First-principles data

SevenNet-l3i5 (machine-learned potential) run on VRh3Ga2 (P4/mmm) (remark: without LO-TO splitting) finished: ω_max(Γ) = 270 cm⁻¹
HISS+SOC run on NbSiSe (P4/nmm, No. 129), ultrathin sheet, 2-layer finished: near-Fermi-level density of states (DOS, window half-width ≈ 0.2 eV) = 0.284 states/eV per atom
DFT (PBEsol) run on ordered MgIn₀.₅Ga₀.₅ (F222, No. 22) finished: crystallographic density D_x = 4.674 g/cm3, mean nearest-neighbour (NN) spacing = 3.020 Å, average distance d_avg from In to the 12 nearest atoms = 3.084 Å, average distance d_avg from Mg to the 12 nearest atoms = 3.084 Å
DFT (r2SCAN) run on CoTi₆Sb₂ (P6̄2m, No. 189), neutral Sb-on-Ti antisite defect (SbTi) (14-fold site), cell size N_atoms = 27 (remark: doubtful: the result may have an error that comes from the set-up or the analysis) finished: mean outward relaxation of the nearest neighbours around the defect = 0.194 Å
HISS run on NaCsPH (P3m1, No. 156), (112̄0)-oriented surface, thickness t = 5.1 Å finished: E_vac − E_CBM = 1.21 eV
hybrid DFT (HSE06) run on Al₅InAs₆ (R3, No. 146), neutral In-on-Al antisite defect (InAl) (site 3 of 3), pure-element reservoirs, 24-atom supercell (remark: doubtful: it includes the strain energy of another functional's geometry) finished: formation energy E_f = 0.71 eV
optB88-vdW run on Cu₂BaSb₂ (P4/nmm, No. 129), neutral Ba vacancy defect (VBa), pure-element reservoirs, 30-atom supercell (remark: doubtful: it includes the strain energy of another functional's geometry) finished: formation energy E_f = 3.47 eV
hybrid DFT (HSE06) run on PdIrMg₄Ge₂ (P6̄m2, No. 187) finished: heat of formation = -0.56 eV/atom